{"compound": "w-ZnSe with a 180° domain wall on (31-40)", "system": "kinked IDB*, kink spacing 3½ cells, migrating by kink motion", "method": "r2SCAN+rVV10", "Zn mean bond length (domain interior) [Å]": 2.444, "mean bond length d_av of Zn in the domain-wall layer [Å]": 2.442, "⟨d(Zn)⟩, saddle point of wall motion [Å]": 2.438}
{"compound": "w-Zn0.750Cd0.250O with a 180° domain wall on (11-20)", "system": "(11-20) armchair IDB, one 240-site random-alloy cell", "method": "r2SCAN+rVV10", "Zn mean bond length (domain interior) [Å]": 1.975, "Cd mean bond length (domain interior) [Å]": 2.170, "mean bond length d_av of Zn in the domain-wall layer [Å]": 1.974, "mean bond length d_av of Cd in the domain-wall layer [Å]": 2.170}
{"compound": "w-ZnS with a 180° domain wall on (31-40)", "system": "IDB*-type boundary kinked every 3½ cells, advancing by displacement of its kinks, biaxially strained by -4% in the plane normal to the polar axis", "method": "r2SCAN+rVV10", "Zn mean bond length (domain interior) [Å]": 2.287, "mean bond length d_av of Zn in the domain-wall layer [Å]": 2.279, "⟨d(Zn)⟩, saddle point of wall motion [Å]": 2.275}
{"compound": "4-formula-unit perovskite SrTiO3 cell containing 1 Zn and 2 Ta in place of Ti atoms", "system": "lowest in energy of the arrangements tried, cell shape and volume relaxed, space group P1", "method": "r2SCAN+rVV10", "remark": "not checked against measurements", "average Zn–ligand bond length [Å]": 2.063, "minimum bond length around Zn [Å]": 2.054, "effective number of neighbours coordinating zinc": 6, "maximum deviation of zinc from its ideal crystallographic position [Å]": 0.00, "maximum deviation of oxygen from its ideal crystallographic position [Å]": 0.31}
{"compound": "the 180° domain wall on (11-20) in wurtzite ZnO", "system": "the armchair inversion boundary", "method": "r2SCAN+rVV10", "Zn mean bond length (domain interior) [Å]": 1.967, "mean bond length d_av of Zn in the domain-wall layer [Å]": 1.965, "⟨d(Zn)⟩, saddle point of wall motion [Å]": 1.981}
{"compound": "w-Zn0.500Mg0.500O with a 180° domain wall on (10-10)", "system": "zigzag inversion domain wall IDB*, one random distribution of the alloying elements, 216 sites in the model", "method": "r2SCAN+rVV10", "Zn mean bond length (domain interior) [Å]": 1.974, "Mg mean bond length (domain interior) [Å]": 1.963, "mean bond length d_av of Zn in the domain-wall layer [Å]": 1.973, "mean bond length d_av of Mg in the domain-wall layer [Å]": 1.960}
{"compound": "the 180° domain wall on (21-30) in wurtzite Zn0.667Mg0.333O", "system": "an IDB* with a kink every 2½ cells, whose step moves those kinks, one random arrangement of 216 sites", "method": "r2SCAN+rVV10", "Zn mean bond length (domain interior) [Å]": 1.971, "Mg mean bond length (domain interior) [Å]": 1.960, "mean bond length d_av of Zn in the domain-wall layer [Å]": 1.971, "mean bond length d_av of Mg in the domain-wall layer [Å]": 1.958}